| Crystal | Symmetry | Case | Theory | Remark | Result | expt. |
|---|---|---|---|---|---|---|
| ramsdellite-type titanium dioxide | - | - | DFT (PBEsol) | - | threshold energy for strong absorption (10 per micrometer) 3.004 eV; RI at 589 nm 2.717; Im(ñ) at 589 nm 0.000; RI at 193 nm 2.270 | TiO2 (phase not stated): refractive index 2.5 (white pigment) |
| Sn4Se3S | #8 | - | rev-vdW-DF2 | - | threshold energy for strong absorption (10 per micrometer) 1.080 eV; reflectance at 589 nm 56.05 %; RI at 589 nm 4.534; Im(ñ) at 589 nm 3.263; RI at 193 nm 0.965; Im(ñ) at 193 nm 1.792 | - |
| AgLi5O4 | #12 | - | TASK | - | threshold energy for strong absorption (10 per micrometer) 2.620 eV; reflectance at 589 nm 15.31 %; RI at 589 nm 2.286; Im(ñ) at 589 nm 0.006; RI at 193 nm 1.458; Im(ñ) at 193 nm 0.005 | - |
| InAl3GaSb5 | Cm | - | GW (G0W0 from r2SCAN) | - | threshold energy for strong absorption (10 per micrometer) 2.461 eV; reflectance at 589 nm 35.49 %; RI at 589 nm 3.935; RI at 193 nm 0.997; Im(ñ) at 193 nm 2.559 | - |
| Sr3Al3Ge2NbO14 | #150 | - | HSE06 hybrid DFT | - | threshold energy for strong absorption (10 per micrometer) 5.603 eV; reflectance at 589 nm 7.960 %; RI at 589 nm 1.786; Im(ñ) at 589 nm 0.000; RI at 193 nm 2.040; Im(ñ) at 193 nm 0.442 | - |
| Ba2N6BrCl | #6 | - | r2SCAN meta-GGA | - | threshold energy for strong absorption (10 per micrometer) 4.881 eV; reflectance at 589 nm 10.97 %; RI at 589 nm 1.991; Im(ñ) at 589 nm 0.000; RI at 193 nm 1.131; Im(ñ) at 193 nm 0.898 | - |
| TiBaP2O8 | #147 | - | HSE06 hybrid DFT | - | threshold energy for strong absorption (10 per micrometer) 4.706 eV; reflectance at 589 nm 8.575 %; RI at 589 nm 1.828; Im(ñ) at 589 nm 0.000; RI at 193 nm 1.755; Im(ñ) at 193 nm 0.311 | - |
| Mo3SiGe5 | #5 | - | HSE03 | - | threshold energy for strong absorption (10 per micrometer) 1.117 eV; reflectance at 589 nm 55.19 %; RI at 589 nm 5.222; Im(ñ) at 589 nm 2.810; RI at 193 nm 2.490; Im(ñ) at 193 nm 3.669 | - |
| Zn8Hg2S2Te7Se | #5 | - | DFT (PBEsol) | - | threshold energy for strong absorption (10 per micrometer) 1.694 eV; reflectance at 589 nm 32.24 %; RI at 589 nm 3.486; Im(ñ) at 589 nm 0.674; RI at 193 nm 1.476; Im(ñ) at 193 nm 2.397 | - |
| Ga3InSr2S8 | #16 | - | r2SCAN meta-GGA | - | threshold energy for strong absorption (10 per micrometer) 3.855 eV; reflectance at 589 nm 17.36 %; RI at 589 nm 2.428; Im(ñ) at 589 nm 0.000; RI at 193 nm 2.703; Im(ñ) at 193 nm 1.912 | - |
| Bi2La2O4IBr3 | #107 | - | r2SCAN+D3(BJ) | - | threshold energy for strong absorption (10 per micrometer) 3.913 eV; reflectance at 589 nm 17.77 %; RI at 589 nm 2.458; Im(ñ) at 589 nm 0.000; RI at 193 nm 1.859; Im(ñ) at 193 nm 1.767 | - |
| Bi2OS2 | #129 | - | HSE06+D3(BJ) | - | threshold energy for strong absorption (10 per micrometer) 1.874 eV; reflectance at 589 nm 43.32 %; RI at 589 nm 4.623; Im(ñ) at 589 nm 1.004; RI at 193 nm 1.482; Im(ñ) at 193 nm 2.496 | - |
| AlGaMgS3Se | #8 | - | r2SCAN meta-GGA | - | threshold energy for strong absorption (10 per micrometer) 3.850 eV; reflectance at 589 nm 17.07 %; RI at 589 nm 2.408; Im(ñ) at 589 nm 0.000; RI at 193 nm 2.765; Im(ñ) at 193 nm 1.583 | - |
| Cu3PS4 (copper thiophosphate) | #121 | - | DFT (PBEsol) | - | threshold energy for strong absorption (10 per micrometer) 1.598 eV; reflectance at 589 nm 30.69 %; RI at 589 nm 3.330; Im(ñ) at 589 nm 0.685; RI at 193 nm 2.413; Im(ñ) at 193 nm 1.580 | - |
| W2CuYO8 | #2 | - | DFT (PBEsol) | - | threshold energy for strong absorption (10 per micrometer) 1.941 eV; RI at 589 nm 2.699; RI at 193 nm 1.765; Im(ñ) at 193 nm 1.046 | - |
| Sn3O4 (tritin tetroxide) | #55 | - | r2SCAN meta-GGA | - | threshold energy for strong absorption (10 per micrometer) 2.617 eV; reflectance at 589 nm 20.31 %; RI at 589 nm 2.640; Im(ñ) at 589 nm 0.038; RI at 193 nm 1.855; Im(ñ) at 193 nm 1.160 | - |
| SnSeTe | C2 | - | HSEsol | - | threshold energy for strong absorption (10 per micrometer) 1.290 eV; reflectance at 589 nm 56.02 %; RI at 589 nm 4.022; Im(ñ) at 589 nm 3.370; RI at 193 nm 1.296; Im(ñ) at 193 nm 2.126 | - |
| Cu2Y2Sr2SeSTe4 | #38 | - | HSE06 hybrid DFT | - | threshold energy for strong absorption (10 per micrometer) 2.919 eV; reflectance at 589 nm 26.96 %; RI at 589 nm 3.154; Im(ñ) at 589 nm 0.134; RI at 193 nm 2.109; Im(ñ) at 193 nm 1.868 | - |
| Ca4GeTe4S | I4 | - | DFT (PBEsol) | - | threshold energy for strong absorption (10 per micrometer) 2.472 eV; reflectance at 589 nm 32.72 %; RI at 589 nm 3.668; Im(ñ) at 589 nm 0.129; RI at 193 nm 1.469; Im(ñ) at 193 nm 2.148 | - |
| Se4TeO | C2 | - | r2SCAN+rVV10 | doubtful | threshold energy for strong absorption (10 per micrometer) 1.896 eV; RI at 589 nm 4.008 | - |
| Cu2La2SrBaS6 | #38 | - | TPSSh | - | threshold energy for strong absorption (10 per micrometer) 3.521 eV; reflectance at 589 nm 19.92 %; RI at 589 nm 2.612; Im(ñ) at 589 nm 0.001; RI at 193 nm 2.593; Im(ñ) at 193 nm 1.429 | - |
| SnBi4SiO10 | #8 | - | DFT (PBEsol) | - | threshold energy for strong absorption (10 per micrometer) 3.193 eV; reflectance at 589 nm 19.34 %; RI at 589 nm 2.570; Im(ñ) at 589 nm 0.001; RI at 193 nm 2.510; Im(ñ) at 193 nm 1.497 | - |
| chalcopyrite CuGaTe2 | I-42d | - | M06-HF | - | threshold energy for strong absorption (10 per micrometer) 6.705 eV; reflectance at 589 nm 15.41 %; RI at 589 nm 2.293; Im(ñ) at 589 nm 0.000; RI at 193 nm 3.042; Im(ñ) at 193 nm 0.001 | refractive index 2.83 (at 2480 nm) |
| MgRbBO3 | #198 | neutral native B interstitial (B_{i}), periodic cell with 24 atoms | EV93 | - | threshold energy for strong absorption (10 per micrometer) 4.925 eV; reflectance at 589 nm 6.993 %; RI at 589 nm 1.719; Im(ñ) at 589 nm 0.000; RI at 193 nm 1.807; Im(ñ) at 193 nm 0.203 | - |